DFT results

1. amorphous In-Ga-Zn oxide (In:Ga:Zn = 1:1:2), Zn atom (bonded to 4 O; 3.47 Å from the defect) at interstitial H (charge -1; as H on metal; nearest metals Zn at 1.7 Å, In at 2.1 Å, Zn at 2.3 Å, Ga at 2.6 Å and In at 3.2 Å): HSE06 on r2SCAN geometries (remark: such values missed their lab check; a learned potential made the glass; usually not the lowest form at this charge) ⁶⁷Zn quadrupolar coupling constant C_Q -17.3 MHz
2. amorphous In-Zn-O with In:Zn = 1:5, Zn atom (with a share of the trapped electrons; neighbours O at 2.04, 2.05 and 2.08 Å; nearest metal Zn at 2.70 Å; 1.51 Å from the defect) at an O vacancy (charge 0; the missing O was bonded to 4 Zn; nearest metals Zn at 1.5 Å, Zn at 1.8 Å, Zn at 2.0 Å, Zn at 2.4 Å and Zn at 3.2 Å): r²SCAN (remark: such values missed their lab check; a learned potential made the glass; the sign means little, as η is near 1) ⁶⁷Zn quadrupolar coupling constant C_Q -11.2 MHz, electric field gradient asymmetry parameter 0.85
3. InGaZnO<sub>4</sub> in the amorphous phase, Zn atom (bonded to 4 O; 3.68 Å from the defect) at an O vacancy holding two H (charge 0; as two H on metals; the missing O was bonded to 2 Ga and 1 Zn; nearest metals Ga at 1.9 Å, Zn at 2.1 Å, Ga at 2.5 Å, Ga at 3.1 Å and Zn at 3.4 Å): LAK on r2SCAN geometries (remark: such values missed their lab check; a learned potential made the glass) ⁶⁷Zn quadrupolar coupling constant C_Q -29.6 MHz
4. amorphous In-Ga-Zn-O (In:Ga:Zn = 2:1:1), Zn atom (bonded to 4 O at 1.90 to 2.04 Å), sample 2, generated by quenching, no defect introduced: r²SCAN (remark: such values missed their lab check; a learned potential made the glass) ⁶⁷Zn quadrupolar coupling constant C_Q 18.2 MHz, electric field gradient asymmetry parameter 0.88
5. amorphous In-Ga-Zn oxide (In:Ga:Zn = 1:3:6), Zn atom (bonded to 5 O; 2.38 Å from the defect) at an O vacancy holding two H (charge +2; as one H on metal and a hydroxyl; the missing O was bonded to 1 In, 1 Ga and 2 Zn; nearest metals Ga at 1.9 Å, Zn at 2.0 Å, Zn at 2.2 Å, In at 3.1 Å and Ga at 3.5 Å): HSE06 on r2SCAN geometries (remark: such values missed their lab check; a learned potential made the glass) ⁶⁷Zn quadrupolar coupling constant C_Q -18.9 MHz
6. amorphous Ga-Zn-O with Ga:Zn = 2:1, Zn atom (bonded to 4 O; 2.41 Å from the defect) at interstitial H (charge -1; as a hydroxyl; nearest metals Ga at 2.4 Å, Zn at 2.4 Å, Ga at 2.7 Å, Ga at 2.9 Å and Ga at 2.9 Å): r²SCAN (remark: such values missed their lab check; a learned potential made the glass; metals trap two of the electrons, and in HSE06 such forms are almost never as stable as charge +1; includes a lasting rearrangement of the glass) ⁶⁷Zn quadrupolar coupling constant C_Q 17.7 MHz, electric field gradient asymmetry parameter 0.82
7. amorphous In-Ga-Zn-O (In:Ga:Zn = 1:1:4), Zn atom (bonded to 4 O at 1.96 to 2.07 Å), sample 3, generated by quenching, no defect introduced: r²SCAN (remark: such values missed their lab check; a learned potential made the glass) ⁶⁷Zn quadrupolar coupling constant C_Q 13.4 MHz, electric field gradient asymmetry parameter 0.66
8. amorphous In-Ga-Zn oxide (In:Ga:Zn = 1:2:1), Zn atom (bonded to 4 O; 3.25 Å from the defect) at interstitial H (charge -1; as a hydroxyl; nearest metals Ga at 2.5 Å, Ga at 2.6 Å, Zn at 2.6 Å, In at 2.8 Å and Ga at 2.8 Å): LAK on r2SCAN geometries (remark: such values missed their lab check; a learned potential made the glass; it may ionize in a larger cell; metals trap two of the electrons, and in HSE06 such forms are almost never as stable as charge +1) ⁶⁷Zn quadrupolar coupling constant C_Q 26.2 MHz